DFT (PBEsol) gives L12 AlFe3 (111) (6.2 Å thick) a γ_surf of 2.38 J/m². AM05 predicts that a (111)-oriented surface of Cs2SnI6 (cesium tin iodide) (Fm-3m) (7.0 Å thick) (remark: doubtful: it includes the strain energy of another functional's geometry) has a γ_surf of 0.05 J/m². DFT (PBEsol) gives the (110) surface of Heusler LuCu2In (Fm-3m) (6.8 Å film) a γ_surf of 1.44 J/m². MACE-MPA-0 (machine-learned potential) predicts that ordered Sn0.5Ge0.5N (010) (Ima2) (11.7 Å thick) has a γ_surf of 0.72 J/m². PW91 predicts that a (10-10)-oriented surface of VMoN2 (vanadium molybdenum nitride) (P-3m1) (9.7 Å thick) (remark: doubtful: it includes the strain energy of another functional's geometry) has a γ_surf of 2.01 J/m². MACE-MPA-0+D3(BJ) (machine-learned potential) gives ilmenite MgSnO3 (11-20) (5.2 Å thick) a γ_surf of 1.61 J/m². DFT (LDA) predicts that ordered GeS0.5Te0.5 (010) (Cm) (8.0 Å thick) has a γ_surf of 0.41 J/m². PET-OMAD-S (machine-learned potential) predicts that Mg3NP (100) (Pnma) (11.8 Å thick) has a γ_surf of 1.11 J/m². PET-OMat-S (machine-learned potential) predicts that a (11-20)-oriented surface of SrPtAs (strontium platinum arsenide) (P6_3/mmc) (10.7 Å thick) has a γ_surf of 0.79 J/m². DFT (r2SCAN) predicts that a (110)-oriented surface of Al-Co-Cu compound Al2CoCu (P4/mmm) (8.0 Å thick) (remark: doubtful: it includes the strain energy of another functional's geometry) has a γ_surf of 1.79 J/m². DFT (PBEsol) gives GeSiCSn (11-20) (P3m1) (7.4 Å thick) a γ_surf of 0.92 J/m². DFT (PBE) gives 1T-RhTe2 (10-10) (10.2 Å thick) (remark: doubtful: it includes the strain energy of another functional's geometry) a γ_surf of 0.64 J/m². DFT (PBEsol) gives a (010)-oriented surface of Ag-Cu-Sn compound Ag2CuSn (P2_1/m) (6.9 Å thick) a γ_surf of 0.86 J/m². In the lab, TiO2 (rutile, P42/mnm) shows a mean surface energy of 2.2 J/m² (surface enthalpy). PBEsol+U gives baddeleyite TiO2 (001) (9.9 Å thick) (remark: doubtful: it includes the strain energy of another functional's geometry) a γ_surf of 1.02 J/m². PET-OMat-S (machine-learned potential) predicts that Si3C (11-20) (P3m1) (5.1 Å thick) has a γ_surf of 0.91 J/m². DFT (r2SCAN) predicts that a (010)-oriented surface of AuCuSb (gold copper antimonide) (Pmm2) (10.5 Å thick) (remark: doubtful: it includes the strain energy of another functional's geometry) has a γ_surf of 0.62 J/m². PET-OMat-S (machine-learned potential) gives Al3NPAs (11-20) (P3m1) (5.5 Å thick) a γ_surf of 0.54 J/m². In experiments on Au (Fm-3m), the mean surface energy is 1.41 J/m² (near melting point). MACE-MPA-0 (machine-learned potential) gives dhcp Au (0001) (12.0 Å thick) a γ_surf of 0.66 J/m². MACE-MPA-0 (machine-learned potential) gives the (11-20) surface of VReB4 (P-6m2) (4.3 Å film) a γ_surf of 2.81 J/m². MACE-MPA-0 (machine-learned potential) gives a (100)-oriented surface of LiCoAs (lithium cobalt arsenide) (P4/nmm) (7.5 Å thick) a γ_surf of 1.06 J/m². SevenNet-l3i5 (machine-learned potential) gives c-BP (110) (4.8 Å thick) a γ_surf of 1.43 J/m². revPBE predicts that the (11-20) surface of PdInSn (P3m1) (6.8 Å film) (remark: doubtful: it includes the strain energy of another functional's geometry) has a γ_surf of 0.51 J/m². DFT (PBE) gives the (110) surface of HfBiZn (P4/mmm) (9.1 Å film) (remark: doubtful: it includes the strain energy of another functional's geometry) a γ_surf of 0.66 J/m². PET-MAD-S 1.6 (machine-learned potential) predicts that a (11-20)-oriented surface of WP (tungsten phosphide) (P-6m2) (6.4 Å thick) has a γ_surf of 2.39 J/m².